DFT results

According to r2SCAN on HSE06 geometries, P on N's site next to interstitial F in wurtzite GaN [P63mc] (charge 0, spin 1/2, about Cs symmetry, nucleus: P with 1 F at 2.07 Å and 4 Ga at 2.25 to 2.35 Å, part of the defect and with the most spin) (remark: this charge is never the stable one) has a local spin population from Voronoi analysis of 0.382 electrons.
At the RPBE//rev-vdW-DF2 level, the reaction (CH3)3CNH2* → CH3C(CH2)(CH3)NH2* + H* on Ni(111) shows an activation energy from the adsorbed reactant of 1.09 eV and a transition-state energy referenced to the vapour-phase reactant of 0.89 eV.
At the HSE06 on r2SCAN geometries level, InP (F-43m) at 6.25% S occupancy of the P site (1.2×10²¹ S atoms per cm³) (regular array of uncharged dopant atoms, r2SCAN+rVV10-optimized cell of the undoped host, spin-orbit effects omitted) (remark: this method missed its lab check; the sampled k-points may miss some valleys) shows a blue shift of the absorption edge of the undoped host at the same electron concentration in jellium of 1.182 eV, an electron effective mass from the plasma frequency (undoped host in jellium, same n) of 0.290 m_e and a Drude plasma frequency of the pristine host with the same electron concentration and a uniform compensating background of 2.41 eV.
At the r2SCAN+rVV10 on rescaled PBEsol geometries level, the A-type step on the (111) surface of cobalt disilicide (structure: fluorite (C1), reconstruction: none, terrace termination: full Si-Co-Si layer, step height: one layer, vicinal surface: (335), terrace width: 11.9 Å, edge termination: third lowest in PBEsol energy at mid-range μ, least coordinated atom: Co (CN 4), Si deficiency relative to bulk and terraces: 1 per period) (remark: this method missed its lab check) shows a step energy per repeat unit at the midpoint of the pure-element chemical potential limits of 1548 meV, a step energy per unit length at chemical potentials midway between the pure-element limits of 412.6 meV/Å, a formation energy per step period at the chemical potential of elemental cobalt of 1224 meV and a formation energy per step period at the chemical potential of elemental silicon of 1872 meV.
According to ωB97M(2)//PBE0-D3(BJ), the gas-phase reaction [Zr(NCO)4]2 → 2 Zr(NCO)4 (remark: not checked against measurements) has an enthalpy change of dissociation at 298 K of 113.0 kJ mol⁻¹.
According to LAK on r2SCAN geometries, a Ga atom (bonded to 4 O; 3.55 Å from the defect) at an O vacancy holding two H (charge +2; as one H on metal and a hydroxyl; the missing O was bonded to 2 In and 2 Zn; nearest metals In at 2.0 Å, In at 2.2 Å, Zn at 2.2 Å, Zn at 2.3 Å and Ga at 3.4 Å) in reduced-density amorphous InGaZnO4 (ρ = 5.24 g cm⁻³) (remark: such values missed their lab check; a learned potential made the glass) has a ⁷¹Ga quadrupole coupling C_Q (eQV_zz/h) of -23.6 MHz.
According to ωB97M(2) with measured sublimation enthalpies and rev-vdW-DF2's formation energy of the solid, the reaction MoCl5(g) + 13/8 Si2H6(g) → MoSi2(s) + 5/4 SiCl4(g) + 39/8 H2(g) (remark: the same calculation in ωB97M-V missed its lab check) has a ΔH_rxn(298 K) of -6.70 eV.
According to rev-vdW-DF2 with HSE06 band edges, a C(i) center in In3AlAs4 [P-43m, #215] (atomically ordered alloy, each species in equilibrium with its pure elemental phase) (remark: a lower state may be missing; not checked against measurements) has a formation energy with the Fermi level at midgap of 4.33 eV and an equilibrium charge state for a mid-gap Fermi level of 1 e.
At the r2SCAN+rVV10 level, a Si atom (bonded to N and 3 C) of intact adsorbed SiMe3(NMe2) on clean monoclinic HfO2(-111) slab (at a coverage of 0.76/nm²) shows a Si–N bond length of 1.82 Å, a minimum bond distance r_min(Si–C) of 1.86 Å, a Si-C bond length (max) of 1.88 Å and a height above the topmost non-hydrogen atom of the adsorbate-free surface of 2.6 Å.
At the one-shot HSE06 on r2SCAN+rVV10 orbitals and geometries level, a free-standing (001) film of 6 cation layers cut from monoclinic (P21/c) Hf0.5Zr0.5O2 (Hf and Zr in alternate planes, with 4 H2O taken up on each face per 27 Å² cell) (remark: not checked against measurements) shows an E_rel w.r.t. monoclinic P21/c bulk and H2O(g) at 0 K of -159.9 meV per cation and a polymorph energy of the bulk from which the slab was cut, measured from the monoclinic (P21/c) bulk of 0.1 meV per cation.
At the PBEsol on r2SCAN geometries level, magnesium on an aluminum site at an antiphase domain boundary lying on (110) in aluminium arsenide [F-43m, #216] (with an in-plane translation away from the ideal structure, q = -1) (remark: not checked against measurements; the reference site may not be converged) shows a segregation energy at the site closest to the fault plane (negative = bound) of 0.531 eV and a segregation energy at the lowest-energy site near the fault (negative = bound) of -0.093 eV.
At the RPBE-D3//r2SCAN+rVV10 level, HfCl4 adsorbed on bare rutile-phase GeO2(110) (0.93 intact molecules per nm²) (remark: not checked against measurements; depends on the slab's thickness) shows an adsorption energy, defined as E(adsorbate/surface) − E(surface) − E(free adsorbate) of -1.54 eV.
According to PBE0-D3(BJ)//ωB97X-D3(BJ), the gas-phase dissociative electron attachment e⁻ + RhCp(cod) → Rh(cod) + Cp⁻ (cod: 1,5-cyclooctadiene) (remark: not checked against measurements) has a thermodynamic threshold energy at 0 K of 2.14 eV.
According to transition-state theory on rev-vdW-DF2//r2SCAN+rVV10, MoO2Br2 adsorbed on AlN(0001) slab in which three of every four top aluminum atoms carry NH2 and the fourth carries NH3 (1.00 nm² supercell, gas pressure 10 Pa) (remark: not checked against measurements; includes a surface proton's move; the polar slab has an unscreened field) has a log10 θ_mol,eq (fractional, non-reactive) at 250 °C of -10.5.
At the collision-limit rate theory on PW6B95-D3(BJ)//ωB97X-D3(BJ) level, the vapor-phase ligand metathesis of ScBr3 with AlCl3 giving ScBr2Cl and AlBrCl2 (remark: not checked against measurements; no saddle was found, and the real rate may be far lower; the pair may be trapped as a complex) shows a log10 of an upper limit on the rate constant (cm³ molecule⁻¹ s⁻¹) at 100 °C in the high-pressure limit of -9.7, a log10 of an upper limit on the rate constant (cm³ molecule⁻¹ s⁻¹) at 200 °C in the high-pressure limit of -9.6, a log10 of an upper limit on the rate constant (cm³ molecule⁻¹ s⁻¹) at 300 °C in the high-pressure limit of -9.6 and a log10 of an upper limit on the rate constant (cm³ molecule⁻¹ s⁻¹) at 400 °C in the high-pressure limit of -9.6.
According to harmonic transition-state theory on rev-vdW-DF2, the loss of one O atom from adsorbed MoOCl4 to the Mo(110) surface, leaving MoCl4* and O*, at a NH precoverage of 5.3 per nm² (periodic surface cell of 1.12 square nanometres) (remark: this method missed its lab check on clean surfaces' barriers; the layer rearranges into a higher form than its reference, and a lower one may exist; a pose with a barely broken bond is lower; an adsorbed state may be short-lived; it may split as it lands; may be too fast, as any rise to the separated fragments isn't counted) has a log₁₀ of the forward rate constant k_f (s⁻¹) at 200 °C of 11.0, a log₁₀ of the forward rate constant k_f (s⁻¹) at 300 °C of 11.3 and a log₁₀ of the forward rate constant k_f (s⁻¹) at 400 °C of 11.4.
According to HSE06 ΔSCF on r2SCAN+rVV10 geometries, an O atom (in C3H6O2; bonded to H and C) of reacted EtCOOH (inserted into a surface Si-Si bond) on (2×1)-reconstructed Si(100) surface with one Si–OH and one Si–H per dimer, all Si–OH on the same side of the row (at a coverage of 0.85/nm²) (remark: other products may be lower) has an E_B(O 1s) (adsorbate-free surface E_vac = 0, calibrated to one experimental line) of 537.16 eV.
At the r2SCAN level, Ti segregant at the N-terminated Mo(110)/WC-type TaN(0001) coincidence interface (area per solute 1.05 nm², supercell with 15:14 surface cells, rotation angle 0.4°, in-plane strains in TaN of 1.4% and -0.7%) (remark: this method missed its lab check; an idealized interface, with no sites tried inside the TaN; the fracture surfaces are metastable) shows a Rice-Wang change in cleavage work per impurity atom (negative when embrittling), impurity left on the TaN side of the cleaved interface of -2.32 eV and a ΔW_sep (solute on the TaN fracture surface) of -0.35 J m⁻².
At the r2SCAN on r2SCAN+rVV10 geometries level, one N2 molecule in a-SiO2 (min.-energy site, 1 cell, d(center–nearest atom) = 3.06 Å in pristine glass, min. contact d(N···O) = 2.97 Å) (remark: not checked against measurements; a learned potential made the glass) shows a solution energy (relative to the free gas, negative if bound) of -0.02 eV.
At the r2SCAN level, diffusion of interstitial Ni in titanium mononitride [Fm-3m, #225] shows a net atomic charge of Ni from Bader analysis, lowest-energy state of 0.33 e, a Ni magnetic moment in the lowest-energy configuration of 0.0 Bohr magnetons, a relaxation volume Ω_rel of the lowest-energy state of 15.6 Å^3, a d_min(Ni-N) in the lowest-energy configuration of 1.92 Å and a d_min(Ni-Ti) in the lowest-energy configuration of 2.16 Å.
According to harmonic transition-state theory on RPBE//rev-vdW-DF2, the fragmentation of the cyclic adsorbate C(CH2CH3)(SiCl3)CHCHCHCH into ethyl-Cp and SiCl3 adspecies on the nickel/silicon-terminated (111) facet of NiSi (remark: a lower path, on which other bonds change too, may exist) has a log₁₀ of the forward rate constant k_f (s⁻¹) at 200 °C of -1.0, a log₁₀ of the forward rate constant k_f (s⁻¹) at 300 °C of 1.9, a log₁₀ of the forward rate constant k_f (s⁻¹) at 400 °C of 4.0, a log10 of the backward rate constant in site⁻¹ s⁻¹ at 300 °C and unit coverages of -10.1 and a log10 of the reactive sticking coefficient at 300 °C of -17.9.
According to PBE0-D3(BJ)//ωB97X-D3(BJ), gaseous ReCl4 (name: rhenium tetrachloride) has a ΔE_elec (doublet − quartet) of 0.22 eV.
At the DD-RSH-CAM level, an Y(Ta) center in ferroelectric lithium metatantalate (remark: a further charge may be stable) shows an upper limit of the stable charge-state range of 4 e and a q_min (lowest stable charge state) of -2 e.
At the transition-state theory on HSE06-D3(BJ)//r2SCAN+rVV10 level, butanethiol adsorbed on amorphous Ta2O5 surface with an OH density of 4.7 nm⁻² (1.27 nm² supercell, gas pressure 10 Pa) (remark: not checked against measurements; one patch of a glass that a learned potential made; the slab has a lower form) shows a log10 θ_mol,eq (fractional, non-reactive) at 250 °C of -1.7.
At the rev-vdW-DF2 level, As(OEt)3 adsorbed on bare Cu(111) (coverage 0.67 per nm², intact) (remark: the same calculation in r2SCAN+rVV10 missed its lab check; at best metastable, as a reacted form is lower in r2SCAN+rVV10) shows an adsorption energy, defined as E(adsorbate/surface) − E(surface) − E(free adsorbate) of -1.25 eV.
According to scalar-relativistic r2SCAN, a free pair of neutral strontium and hafnium atoms (different orbitals for different spins, lowest state found) has a 2M_S at R = 0.8 Å of 2, a 2M_S at R = 0.9 Å of 2, a 2M_S at R = 1 Å of 0.00, a 2M_S at R = 1.1 Å of 0.00, a 2M_S at R = 1.2 Å of 2 and a 2M_S at R = 1.3 Å of 4.
At the r2SCAN level, interstitial N2 in amorphous Ga-Zn-O (Ga:Zn = 1:5) (charge 0, as an N2 molecule, with N bonded to no metal, and N bonded to Zn at 2.39 Å) (remark: a learned potential made the glass) shows a length of the N-N bond of 1.096 Å, a highest harmonic LVM wavenumber of the defect in a rigid host of 2360 cm⁻¹ and a ⟨q_Bader⟩ of those N atoms of -0.04 e.
According to scalar-relativistic MP2, a free pair of neutral germanium and osmium atoms (state: lowest found, energy reference: free atoms) (remark: not checked against measurements; lacks spin-orbit coupling, which matters here) has an E_int at R = 1.8 Å of -0.854 eV and an E_int at R = 2 Å of -3.546 eV.
At the r2SCAN+rVV10//rev-vdW-DF2 level, the reaction SiH3SiHSiH3* → SiH3SiH* + SiH3* on Si-terminated C49-TiSi2(021) (axes a < c < b) (remark: the same calculation in rev-vdW-DF2 missed its lab check; the saddle has no imaginary mode on a rigid slab) shows an activation energy from the adsorbed reactant of 0.42 eV.
At the r2SCAN + a Boltzmann size-effect model level, MgPd5P [P4/mmm] ((001) top surface, current in that plane and perpendicular to [100], single crystal with fully diffuse surfaces) (remark: not checked against measurements; its bulk resistivity comes from a calculation that missed its lab check) shows a film resistivity ρ at t = 5 nm, T = 295 K of 23.8 uOhm cm, a film resistivity ρ at t = 10 nm, T = 295 K of 18.8 uOhm cm and a film resistivity ρ at t = 20 nm, T = 295 K of 15.8 uOhm cm.
According to ωB97M-V//ωB97X-D3(BJ), the dissociation of GeH2I⁻ into GeH2 and I⁻ in the gas phase (remark: not checked against measurements) has a 0 K dissociation energy of 1.32 eV.
At the LC-ωPBE-D3(BJ)/SMD//B3LYP-D4 level, Y-O bond breaking by HF(aq) plus H3O⁺(aq) in Y2O3 modeled as an Y(OH)F(H2O)-OY(OH)2(H2O) cluster (reactants plus 3 explicit H2O, preformed etchant complex conc. 1 M, incoming group attaches to the metal first) (remark: this method missed its lab check; the change with temperature is unreliable; rough, as its top isn't a saddle; the metal has fewer neighbors than in many solids, so may react far more easily than its film; the metal may hold too few waters; ωB97M-V's barriers on metals are below measured ones; forms with a further bridge, which can be much lower, were left out) shows a log10 of the pseudo-first-order Eyring rate constant per bond in s⁻¹ at 80 °C and 1 mol/L preassociated etchant of 5.5.